DFT results

r2SCAN-D4/SMD//B3LYP-D4 with no outer waters gives C₂H₃O₃⁻ binding to [Ru(H₂O)₆]³⁺ in water to give [Ru(C₂H₃O₃)(H₂O)₄]²⁺ with release of 2 H₂O (ligand, in any protonation state: glycolate) (remark: the same calculation in ωB97M-V/SMD missed its lab check; the method's mean absolute error on like measurements is 8.8 log units) a base-10 logarithm of the binding constant K at 25 °C of 14.9. rev-vdW-DF2 on r2SCAN+rVV10 geometries gives the reaction Si-C + HCl → Si-Cl + H-C of one molecule with one Si-C bond in Si₃₂C₁₆O₄₈H₃₂ supercell representing OSG (SiCOH) with one CH₂ bridge per three oxygen bridges (at one 1.84 Å bond picked as typical, with the attacked Si bonded to 3 O and 1 C, and the leaving C to 2 H and 2 Si at angles of 105°, 106° and 132° to the bond) (remark: not checked against measurements; the glass is a bond-switching model) an energy of the molecular precursor state relative to the gas-phase molecule plus the empty glass of -0.35 eV. DD-PBE0 on HSE06 geometries gives the P_Al defect in w-AlN (charge -1, spin 1/2, about Cs symmetry, nucleus: Al with 4 N at 1.87 to 1.94 Å, 3.09 Å from the atom with the most spin, mean of 2 alike) (remark: this charge is never the stable one; the isotropic part lacks core polarization) a ²⁷Al Fermi contact coupling A_iso of 6.66 MHz and an axial part b of the aluminum-27 hyperfine interaction (A∥ = A_iso + 2b) of 0.69 MHz. PBEsol predicts that wurtzite GaN with Be on 18.8% of the cation sites and compensating vacancies on 6.25% of the N sites (stress-free, one quasi-random Ga39Be9N45 cell) (remark: not checked against measurements) has a c-axis longitudinal speed of sound under open-circuit conditions of 7.88 km/s. r2SCAN with HSE06 band edges predicts that the Hf_La defect in hexagonal La₂O₃ (P3̄m1) (with the pure elements as reservoirs) (remark: not checked against measurements) has a formation energy with the Fermi level at midgap of -0.21 eV and a thermodynamically stable charge state at EF = E_VBM + Eg/2 of 1 e. rev-vdW-DF2 gives the reaction Zn(C2H5)(acac)* → Zn(acac)* + C2H5* on Ru(0001) (acac: acetylacetonate) a Zn-C bond length in the transition state (breaking bond) of 2.30 Å, an abs(ν_imag) at the TS, rigid slab of 140 cm-1, a net QTAIM charge on the adsorbate in the transition state of -0.26 e and a ZPE difference between transition state and initial state of -0.03 eV. r2SCAN-D4//ωB97X-D3(BJ) gives gaseous MnBr(CO)5 (name: bromopentacarbonylmanganese) (remark: not checked against measurements; the double hybrid and the other functionals disagree; a ground state's spin is unsure) an adiabatic ionization energy of 8.75 eV. r2SCAN-D4//PBE0-D3(BJ) gives the gas-phase reaction Al(CH3CH(CH2)CH3)2(acac) → Al(CH3CH(CH2)CH3)(CH3CHCH2)(acac) + CH3 (acac: acetylacetonate) (remark: not checked against measurements) a reaction enthalpy ΔrH at T = 298 K of 307.8 kJ/mol. r2SCAN-D4//ωB97X-D3(BJ) predicts that the gas-phase ion-pair formation e⁻ + GaMe(OAc) → GaMe⁺ + OAc⁻ + e⁻ (remark: not checked against measurements) has an Eth (thermochemical, 0 K) of 7.88 eV. LDA predicts that polar Pca2₁ HfO₂ with cation-site fractions of 9.38% Sc and 9.38% P (stress-free, one quasi-random Hf26Sc3P3O64 cell, single domain, axis 1 the long one and 3 along the polarization as counted from fluorite) (remark: not checked against measurements) has a stress-form piezoelectric constant (e31) of -0.82 C m⁻², a stress-form piezoelectric constant (e32) of -1.03 C m⁻², a stress-form piezoelectric constant (e15) of 0.04 C m⁻² and a stress-form piezoelectric constant (e24) of 0.78 C m⁻². PBEsol gives Ca1 Cu2 Si2 (I4/mmm) (remark: not checked against measurements) an EPC constant λ of 0.261, a transport electron-phonon coupling constant λtr along a of 0.267, a λtr,c of 0.274 and an Allen-Dynes logarithmic average phonon frequency of 21.9 meV. ωB97X-D3(BJ) gives gaseous IrS3⁻ (triplet, anion of: iridium trisulfide) a harmonic wavenumber of normal mode 1 of 6 in order of increasing frequency of 117 cm-1, a harmonic wavenumber of normal mode 2 of 6 in order of increasing frequency of 159 cm-1, a harmonic wavenumber of normal mode 3 of 6 in order of increasing frequency of 160 cm-1, a harmonic wavenumber of normal mode 4 of 6 in order of increasing frequency of 517 cm-1, a harmonic wavenumber of normal mode 5 of 6 in order of increasing frequency of 517 cm-1 and a harmonic wavenumber of normal mode 6 of 6 in order of increasing frequency of 529 cm-1. r2SCAN-D4//ωB97X-D3(BJ) predicts that the gas-phase oxidative addition Pt(CH3)2 + N2H4 → Pt(CH3)2(NH2)2 (remark: the same calculation in ωB97M-V missed its lab check on transition metals' reaction enthalpies) has an enthalpy change of the reaction at 298 K of -143.8 kJ/mol. r2SCAN+rVV10 predicts that a surface F atom (bonded to 2 Ti; 0.6 Å below the surface's top heavy atom; one of 6 alike) of fluorinated rutile TiO2(110), with 5.2 terminal F and 5.2 bridging F per nm² (remark: one of several forms of this termination; the surface is metastable, as it has a lower form) has a bond distance R(F–Ti) of 1.97 Å. PBEsol gives the Zr_Ni defect in Ni (Fm3̄m) a site-projected magnetic moment at the solute, μ_solute of -0.1 μ_B and a change in total magnetic moment due to the defect of -4.4 μ_B. PBE0-D3(BJ)/SMD//B3LYP-D4 predicts that the aqueous cleavage of the Si-N bond of Si(OSi(OH)3)(OH)2-NHSiH3 (a cluster model of nitride with silica on it) by F⁻ (3 further explicit waters, etchant at 1 mol/L, associative path) (remark: this method missed its lab check; ωB97M-V's Si-N barriers are far below those from measured etch rates) has a Gibbs free energy of activation ΔG‡ at 25 °C for the greatest climb from the reactants or any previously reached minimum of 55.8 kJ/mol and a log10 of the per-bond transition state theory rate in s⁻¹ at 25 °C in 1 M etchant of 3.0. transition-state theory on optB88-vdW//r2SCAN+rVV10 gives H2O adsorbed on a full inhibitor layer of aniline (bound by aniline + OH* → C6H6N* + H2O; 4.2 per nm²) on native copper oxide modeled as Cu₂O(100) with 5.6 bridging OH nm⁻² (1.43 nm² cell) (remark: r2SCAN+rVV10 missed its lab check on layers' densities and losses) an Arrhenius E_des for intact molecular desorption at 250 °C of 0.32 eV, a lg(k_des/s⁻¹), molecular desorption, T = 150 °C of 12.0 and a lg(k_des/s⁻¹), molecular desorption, T = 250 °C of 12.8. HSE06-D3(BJ)//r2SCAN+rVV10 predicts that the reaction O-H* + Ru(tmm)(CO)3 → O-Ru(CO)3(tmm·H)* (Ru(tmm)(CO)3 = tricarbonyl(trimethylenemethane)ruthenium) on a-Ta₂O₅ with an OH site density of 4.7 sites/nm² (1.27 nm² cell) (remark: r2SCAN+rVV10 missed its lab check on barriers; a lower path may exist; one patch of a glass that a learned potential made; the slab has a lower form) has an activation energy from the adsorbed state of 1.25 eV and a transition-state energy relative to the separated reactants of 0.14 eV. rev-vdW-DF2 predicts that the reaction Mo(C6H6)2(g) + 4 Si2Cl6(g) → MoSi2(s) + 2 C6H6(g) + 6 SiCl4(g) (remark: this method missed its lab check, putting depositions too far uphill) has a reaction energy (electronic) of -3.26 eV, a free energy of reaction, ΔGr, at 200 °C and a partial pressure of 1 bar for each gas of -5.05 eV, a free energy of reaction, ΔGr, at 300 °C and a partial pressure of 1 bar for each gas of -5.39 eV and a free energy of reaction, ΔGr, at 400 °C and a partial pressure of 1 bar for each gas of -5.72 eV. PBE0-D3(BJ)//ωB97X-D3(BJ) gives the gas-phase dissociative electron attachment e⁻ + HfBr(NMe2) → Hf(NMe2) + Br⁻ (remark: not checked against measurements; the spin-orbit correction may lower a closed shell slightly too much) an Eth (thermochemical, 0 K) of 1.29 eV. r2SCAN+rVV10 predicts that ZrO₂ (polar orthorhombic, Pca2_1) co-doped with La on 6.25% and Gd on 6.25% of cation sites, with charge-compensating vacancies on 3.12% of the O sublattice (stress-free, one quasi-random Zr28La2Gd2O62 cell, uniform polarization reversal through the tetragonal structure) (remark: not checked against measurements; the polar phase is strongly distorted; the tetragonal structure is distorted; the reversed state isn't stable) has an Eb to reach the tetragonal phase of 9.0 meV per formula unit. ωB97M(2)//PBE0-D3(BJ) gives gaseous Co(acnac)2 (acnac: 4-methylamino-3-penten-2-onato) (remark: a ground state's spin is unsure) an energy of the doublet relative to the quartet of -7.0 kJ/mol. PBEsol on r2SCAN geometries gives Rh_Ti in a-Ti₃₈B₂₅N₃₇ (mean over sites) (remark: not checked against measurements; a learned potential made the glass) a site-substitution energy against elemental bulk Rh and Ti of 2.62 eV. PBE0-D3(BJ)//ωB97X-D3(BJ) gives the gas-phase dissociative electron attachment e⁻ + 1,4-C6H4(NH2)2 → C6H7N2⁻ (SMILES [NH]c1ccc(N)cc1) + H (parent molecule: 1,4-diaminobenzene) (remark: not checked against measurements) an Eth (thermochemical, 0 K) of 2.47 eV.